Calculated properties

Crystal	System	Functional	Remark	Result
Ga-Zn-O in the amorphous phase (Ga:Zn at. ratio 1:5)	Zn atom (bonded to 4 O; 3.75 Å from the defect) at an O vacancy holding two H (charge +2; as one H on metal and a hydroxyl; the missing O was bonded to 2 Ga and 1 Zn; nearest metals Ga at 1.7 Å, Zn at 2.0 Å, Ga at 2.9 Å, Zn at 3.0 Å and Ga at 3.3 Å)	LAK on r²SCAN geometries	such values missed their lab check; a learned potential made the glass	C_Q (e²qQ/h) of ⁶⁷Zn 29.3 MHz
Ga-Zn-O in the amorphous phase (Ga:Zn at. ratio 1:2)	Zn atom (bonded to 4 O at 1.91 to 2.15 Å), defect-free, quenched sample 5	r2SCAN meta-GGA	such values missed their lab check; a learned potential made the glass; the sign means little, as η is near 1	C_Q (e²qQ/h) of ⁶⁷Zn 24.4 MHz; ηQ 0.97
a-In–Ga–Zn–O with cation ratio In:Ga:Zn = 2:1:3	Zn atom (bonded to 3 O; to 4 O without the defect; 1.89 Å from the defect) at an O vacancy (charge 0; the missing O was bonded to 3 In and 1 Zn; nearest metals Zn at 1.9 Å, In at 1.9 Å, In at 2.1 Å, In at 2.3 Å and Ga at 3.3 Å)	LAK on r²SCAN geometries	such values missed their lab check; a learned potential made the glass	C_Q (e²qQ/h) of ⁶⁷Zn 19.7 MHz
In-Zn-O in the amorphous phase (In:Zn at. ratio 1:5)	Zn atom (bonded to 4 O; 3.18 Å from the defect) at an O vacancy holding one H (charge +1; as H on metal; the missing O was bonded to 2 In and 2 Zn; nearest metals Zn at 2.0 Å, Zn at 2.0 Å, In at 2.2 Å, In at 2.9 Å and Zn at 3.2 Å)	HSE06 on r²SCAN geometries	such values missed their lab check; a learned potential made the glass	C_Q (e²qQ/h) of ⁶⁷Zn 16.3 MHz
amorphous In-Zn oxide (In:Zn = 1:2)	Zn atom (bonded to 4 O; 3.16 Å from the defect) at an O vacancy (charge +2; the missing O was bonded to 2 In and 2 Zn; nearest metals Zn at 2.3 Å, Zn at 2.3 Å, In at 2.7 Å, In at 3.0 Å and Zn at 3.0 Å)	HSE06 on r²SCAN geometries	such values missed their lab check; a learned potential made the glass	C_Q (e²qQ/h) of ⁶⁷Zn 21.0 MHz
amorphous Ga-Zn oxide (Ga:Zn = 1:1)	Zn atom (bonded to 4 O; 3.61 Å from the defect) at an O vacancy (charge 0; the missing O was bonded to 1 Ga and 3 Zn; nearest metals Zn at 1.6 Å, Ga at 1.6 Å, Zn at 1.8 Å, Ga at 3.0 Å and Zn at 3.0 Å)	LAK on r²SCAN geometries	such values missed their lab check; a learned potential made the glass; the sign means little, as η is near 1	C_Q (e²qQ/h) of ⁶⁷Zn -12.2 MHz